HISS predicts that phosphorus substituting for selenium (PSe) (site 1 of 3) in rhombohedral Ge3La8Se5 (R-3m) (substitution level 1/10) has a mean density of states in a window of roughly ±0.4 eV centred on EF of 0.205 states/eV per atom.
r2SCAN predicts that a neutral Al vacancy in TiGaAl (I41/amd) (24-atom cell) has a mean density of states in a window of roughly ±0.4 eV centred on EF of 0.467 states/eV per atom.
r2SCAN predicts that orthorhombic Al6Nb3Pt6Ti (Pmm2) has a mean density of states in a window of roughly ±0.4 eV centred on EF of 0.599 states/eV per atom, a GH of 78.97 GPa, a Young's modulus (Voigt–Reuss–Hill average) of 206.9 GPa, a Nb2Al3Pt3–Ti2Al3Pt3 mixing energy (Pmmn endmembers as reference) of -10.20 meV/atom, a Poisson's ratio (Hill) of 0.310 and a speed of sound (longitudinal, polycrystalline) of 5.092 km/s.
PBEsol gives neutral interstitial hydrogen (H_i) in rhombohedral Ge5Si8Sn (R3m) (periodic cell with 42 atoms) a mean density of states in a window of roughly ±0.4 eV centred on EF of 0.089 states/eV per atom.
HSE06 gives neutral interstitial fluorine (F_i) in monoclinic MgNi2O4 (C2/m) (periodic cell with 28 atoms) a mean density of states in a window of roughly ±0.4 eV centred on EF of 0.002 states/eV per atom, a total spin magnetic moment of the cell of 7 μB and a maximum local spin moment of 0.907 μB.
rVV10 gives nitrogen substituting for carbon (NC) (site 2 of 8) in monoclinic C8Si7W (Pm) (substitution level 1/16) a mean density of states in a window of roughly ±0.4 eV centred on EF of 0.175 states/eV per atom.
HSE06 predicts that cubic Mg7Sb (Fm-3m) has a mean density of states in a window of roughly ±0.4 eV centred on EF of 0.317 states/eV per atom.
LDA gives a neutral tellurium-site vacancy (VTe) (8-fold site) in orthorhombic As2Sc7Te2 (Imm2) (periodic cell with 33 atoms) (remark: doubtful: the average over energy may be far from the value at the Fermi level itself, and can even change the other way) a mean density of states in a window of roughly ±0.4 eV centred on EF of 1.112 states/eV per atom.
LDA gives bismuth substituting for tellurium (BiTe) (next to 2 Ge, 3 In and 1 Sn) in monoclinic ordered InSn0.5Ge0.5Te2 (P2/m) (with 12.5% bismuth) a mean density of states in a window of roughly ±0.4 eV centred on EF of 0.423 states/eV per atom.
HSE06 gives a neutral strontium antisite on the titanium site (SrTi) in tetragonal As4Pd3Sr2Ti (P-4m2) (periodic cell with 40 atoms) a mean density of states in a window of roughly ±0.4 eV centred on EF of 0.233 states/eV per atom.
MS2 gives cubic TeTi3 (Pm-3n) a mean density of states in a window of roughly ±0.4 eV centred on EF of 1.307 states/eV per atom.
vdW-DF2 gives trigonal Ba3FeO9RuZn (P3m1) (remark: not the ground state) a mean density of states in a window of roughly ±0.4 eV centred on EF of 0.469 states/eV per atom, a spin polarization around the Fermi energy of 8.98 % and a maximum local spin moment of 2.144 μB.
HISS gives tantalum substituting for titanium (TaTi) (12-fold site) in tetragonal CGa2Ti6 (P4/mmm) (substitution level 1/24) a mean density of states in a window of roughly ±0.4 eV centred on EF of 0.604 states/eV per atom.
r2SCAN predicts that rhodium substituting for nickel (RhNi) (site 1 of 2) in rhombohedral Ni4O8Sr (R-3m) (substitution level 1/8) has a mean density of states in a window of roughly ±0.4 eV centred on EF of 0.414 states/eV per atom, a spin polarization around the Fermi energy of 48.35 %, a total spin magnetic moment of the cell of 2.806 μB and a maximum local spin moment of 1.612 μB.
r²SCAN+SOC gives Ag substituting for Cu in BaCuBi (P-6m2) (1 in 8) a mean density of states in a window of roughly ±0.4 eV centred on EF of 0.287 states/eV per atom.
HSEsol predicts that rhombohedral Au6BiIn5 (R32) has a mean density of states in a window of roughly ±0.4 eV centred on EF of 0.304 states/eV per atom.
PBEsol gives a neutral aluminum-site vacancy (VAl) in tetragonal ordered Zr2Ga0.5Al0.5 (P4/mcc) (periodic cell with 24 atoms) a mean density of states in a window of roughly ±0.4 eV centred on EF of 1.087 states/eV per atom.
HSEsol predicts that triclinic Mo6PS7Sr (P1) (closely spaced dopants) (remark: doubtful: the cells may differ in a second way, such as a distortion that only some of them made, so their differences needn't come from the stated change) has a mean density of states in a window of roughly ±0.4 eV centred on EF of 0.192 states/eV per atom.
HSE12 gives gold substituting for iron (AuFe) in L12-ordered Fe3Pt (substitution level 1/24) (remark: doubtful: the cells may be in different spin or electronic states, so their differences needn't come from the stated change) a mean density of states in a window of roughly ±0.4 eV centred on EF of 0.283 states/eV per atom, a spin polarization around the Fermi energy of -45.00 % and a total spin magnetic moment of the cell of 75.23 μB.
r²SCAN+SOC gives tetragonal Cl10K4OW2 (I4/mmm) a mean density of states in a window of roughly ±0.4 eV centred on EF of 0.519 states/eV per atom.
PBEsol predicts that potassium substituting for barium (KBa) in cubic BaPdSr3 (Pm-3m) (substitution level 1/8) has a mean density of states in a window of roughly ±0.4 eV centred on EF of 0.860 states/eV per atom.
PBEsol predicts that orthorhombic Co2GeSiW (Cmcm) has a mean density of states in a window of roughly ±0.4 eV centred on EF of 0.782 states/eV per atom, a largest normal-mode wavenumber at the simulation cell's Brillouin-zone center of 506.5 1/cm and a Co2WSi2–Co2WGe2 mixing energy (I4/mmm endmembers as reference) of 7.514 meV/atom.
HSE06 gives La2Y3ScTe6 (P-1) a mean density of states in a window of roughly ±0.4 eV centred on EF of 0.552 states/eV per atom.
PBEsol+SOC predicts that L1₁-ordered CuPt has a mean density of states in a window of roughly ±0.4 eV centred on EF of 0.537 states/eV per atom.
GAM gives tantalum substituting for germanium (TaGe) in hexagonal Ge3Sc5 (P63/mcm) (substitution level 1/12) a mean density of states in a window of roughly ±0.4 eV centred on EF of 0.852 states/eV per atom.
TM gives a neutral silicon-site vacancy (VSi) (site 2 of 3) in tetragonal Mg5Si3Sr2 (P4mm) (periodic cell with 30 atoms) a mean density of states in a window of roughly ±0.4 eV centred on EF of 0.292 states/eV per atom.
HSE12 predicts that copper substituting for platinum (CuPt) in filled skutterudite BaGe12Pt4 (substitution level 1/8) has a mean density of states in a window of roughly ±0.4 eV centred on EF of 0.378 states/eV per atom.
r2SCAN gives niobium substituting for hafnium (NbHf) in orthorhombic HfSiW (Pnma) (substitution level 1/8) a mean density of states in a window of roughly ±0.4 eV centred on EF of 0.406 states/eV per atom.
r²SCAN+rVV10+SOC gives Ni2Au3CuSn6 (P-3m1) a mean density of states in a window of roughly ±0.4 eV centred on EF of 0.381 states/eV per atom.
r²SCAN+rVV10 gives iron substituting for rhodium (FeRh) in cubic CuGeRh2 (Fm-3m) (substitution level 1/16) (remark: doubtful) a mean density of states in a window of roughly ±0.4 eV centred on EF of 0.392 states/eV per atom.
HSE06 gives a neutral nitrogen-site vacancy (VN) (site 2 of 2) in trigonal N4Y3Zr2 (P-3m1) (periodic cell with 36 atoms) a mean density of states in a window of roughly ±0.4 eV centred on EF of 0.313 states/eV per atom.
mBEEF gives cubic IrNbNi4 (F-43m) a mean density of states in a window of roughly ±0.4 eV centred on EF of 0.987 states/eV per atom.